formula  space group  case  functional  remark  result
gaseous SiH2(NMe2)2  -  name: bis(dimethylamino)silane  ωB97X-D3(BJ)  -  Hirshfeld charge on Si 0.38 e; Hirshfeld charge on each terminal H atom bonded to the central Si -0.09 e; sum of Hirshfeld atomic charges within each NMe2 ligand -0.09 e
a 4-layer stack of MoS2 in AbA CaC AbA BcB stacking  -  sites lettered from the bottom, anions in capitals  optB86b-vdW  not checked against measurements  interlayer distance between the facing atomic planes of layers 1 and 2 from the bottom 3.037 angstrom; interlayer distance between the facing atomic planes of layers 2 and 3 from the bottom 3.036 angstrom; interlayer distance between the facing atomic planes of layers 3 and 4 from the bottom 3.037 angstrom
Cu single atom + V_S(top) + V_S(bottom), same column, in free-standing 1H-MoS2 monolayer  -  at its adsorption site  r²SCAN+rVV10  -  Bader charge of Cu 0.15 e; Hirshfeld spin moment of Cu 0.06 μ_B; total magnetic moment 1 μ_B; shortest Cu-Mo distance 2.58 angstrom
gas-phase dissociation Ir(EtCp)(C2H4)2⁺ → Ir(C2H4)2⁺ + EtCp  -  -  ωB97M-V//ωB97X-D3(BJ)  not checked against measurements; a ground state's spin is unsure  0 K dissociation energy 4.55 eV
the reactant complex of the gas-phase ligand exchange Ni(CH2CHCH2)Cp + Zn(C2H5)2 → Ni(C2H5)Cp + Zn(CH2CHCH2)(C2H5)  -  singlet  ωB97X-D3(BJ)  -  entropy relative to the separated reactants at 298 K and 1 bar -185.8 J/(mol K); overall charge on the first reactant's atoms by Hirshfeld (stockholder) partitioning 0.11 e
4H-silicon carbide  P6_3mc  O at the C position next to P at the Si position, polytype: 4H, defect charge: +2, total spin: 1/2, C site: hexagonal, Si site: quasi-cubic, approx. defect point group: Cs  DFT-HSE06  -  net spin magnetization summed over all C sites 0.26 electrons; net spin magnetization summed over all O sites 0.09 electrons; net spin magnetization summed over all P sites 0.50 electrons; net spin magnetization summed over all Si sites 0.15 electrons
hydroxylated anatase TiO2(001) with 4.7 terminal OH/nm²  -  reaction O-H* + Ti(OiPr)4 → O-Ti(OiPr)3* + iPrOH (first ligand exchange), 1.28 nm² simulation cell  r²SCAN+rVV10  -  d(Ti-O) of the new bond, product 1.95 angstrom
low-density a-InGaZnO4 (ρ = 4.75 g/cm³)  -  O atom (bonded to 1 In, 1 Ga and 2 Zn at 1.91 to 2.17 Å), defect-free quenched configuration #4  LAK on r²SCAN geometries  such values missed their lab check; a learned potential made the glass  NQCC C_Q for ¹⁷O 3.18 MHz